First-principles data

Formula  Space group  System  Method  Result
MgZrTiO5  Cmc21  Nb substituting for Ti, 1 in 6  GGA-PBEsol  maximum site-projected spin moment 0.156 μB
Nb3CN2 (10-10) surface  P-62m  4.4-Å-thick slab  GGA-PBEsol  theoretical E_gap 0.00 eV